First-principles data

[r2SCAN+D3(BJ)] LuAuO2 (P63/mmc): softest optical mode frequency at q = 0 (negative if unstable) = 19.95 1/cm, ⟨ε_∞⟩ = 5.498, long-wavelength index of refraction (isotropic average) = 2.345, birefringence n_∥ − n_⊥ relative to the optic axis = -0.160
[r2SCAN+D3(BJ)] PtS2Cl6 (#2), 2 GPa: softest optical mode frequency at q = 0 (negative if unstable) = 69.81 1/cm